First-principles data

Crystal	Space group	Case	Functional	Remark	Formation energy per atom [eV/atom]	measured
WReP2	Pmm2	-	PET-OMAD-S (machine-learned potential)	-	-0.35	-
Pt2NiPdGe4	Pm	(1+1) SL	DFT-PBE	-	-0.41	-
InGaPSb	P3m1	-	PET-MAD-S 1.6 (machine-learned potential)	-	-0.23	-
YAlO3	R-3c	-	SevenNet-0 (machine-learned potential)	-	-3.32	YAlO3 (perovskite, Pnma): formation enthalpy -1813.4 kJ/mol (298 K)
MgCd3Se4	P-43m	-	MACE-MPA-0 (machine-learned potential)	-	-0.79	-
NbWSe2Te2	P3m1	-	PBE+D3(BJ)	-	-0.45	-
Cs2Pb2Br3Cl3	R-3m	(1+1) SL	PET-OMat-S (machine-learned potential)	-	-1.57	-
Sn2Ge2TeSSe2	Pm	(1+1) SL	rev-vdW-DF2	-	-0.34	-
TiNbC	P3m1	-	PET-OMat-S (machine-learned potential)	-	-0.57	-
NiPdGe2	P21/m	1 + 1 superlattice	DFT-PBE	-	-0.37	-
NbMoSe2S2	P-6m2	(4+4) SL	DFT (LDA)	doubtful: it includes the strain energy of another functional's geometry	-0.97	-
Pt2SeSTe2	P3m1	(1+1) SL	DFT (LDA)	doubtful: it includes the strain energy of another functional's geometry	-0.43	-
Sb2TaNbC4	P3m1	(1+1) SL	PBE+D3(BJ)	-	0.70	-
FePdNiPt	P4/mmm	(2+2) SL	DFT-PBEsol	-	-0.09	-
HfZrTi2Si2Ge2	Pm	(1+1) SL	DFT-PBEsol	doubtful: it includes the strain energy of another functional's geometry	-0.81	-
NbSe2	-	ultrathin sheet	DFT-PBE	doubtful: it includes the strain energy of another functional's geometry	-0.86	-
Nb2Mo3W3	R-3m	(1+1) SL	DFT-r2SCAN	-	-0.07	-
YTiC4	Pmmm	-	DFT-PBE	doubtful: it includes the strain energy of another functional's geometry	0.09	-
FeBr2	-	ultrathin sheet	r2SCAN+rVV10	-	-0.82	-
VAsBr	-	ultrathin sheet	MACE-MPA-0 (machine-learned potential)	doubtful: it includes the strain energy of another functional's geometry	-0.37	-
CsCaYTe3	Cmcm	-	revTPSS	doubtful: it includes the strain energy of another functional's geometry	-1.41	-
Y4SbBi3	Pm-3m	-	DFT-PBE	-	-0.98	-
CuTaO3	R-3c	-	DFT (LDA)	-	-2.36	-
Co2AgPd	P-6m2	(3+3) SL	PET-OMat-S (machine-learned potential)	-	0.27	-
LiScSeS	P-6m2	3 + 3 superlattice	DFT-PBEsol	-	-1.53	-
HfSnCl8	P2	(1+1) SL	DFT-r2SCAN	doubtful: it includes the strain energy of another functional's geometry	-1.60	-
SnS2	-	ultrathin sheet	MS2	doubtful: it includes the strain energy of another functional's geometry	-0.52	-
ZnCdTe2	P-4m2	-	DFT-PBE	doubtful: it includes the strain energy of another functional's geometry	-0.43	-
MgHgTe2	P3m1	-	DFT-PBE	-	-0.55	-
zinc blende AlAs	F-43m	-	DFT (LDA)	-	-0.50	formation enthalpy -120 kJ/mol, or -0.6 eV/atom
Bi2Se3	-	ultrathin sheet	DFT (LDA)	-	-0.27	-
TaCuS2	P63mc	-	vdW-DF-cx	-	-0.99	-